First-principles data

| Formula | Space group | System | Theory | Remark | Result |
|---|---|---|---|---|---|
| WAs | P63mc | (10-10) surface, 5.2 Å film | PBE | - | surface energy 0.55 J/m2 |
| (1 0 0)-oriented ZrNiSi2 surface | Pmn21, #31 | film thickness 7.7 Å | SevenNet-l3i5 (machine-learned potential) | - | surface energy 1.32 J/m2 |
| Sc2TaNbN4 | P-6m2 | - | PBE | doubtful | C44 184.6 GPa; Poisson's ratio (Hill) 0.214; isotropic aggregate VP 8.068 km/s; aggregate shear-wave velocity VS 4.869 km/s; elastic-constant Debye temperature TD 722.9 K |
| BiScSTe2 | R3m, #160 | two-dimensional (2D) nanosheet, 1L nanosheet | r2SCAN+rVV10 | - | cleavage energy 0.44 J/m2 |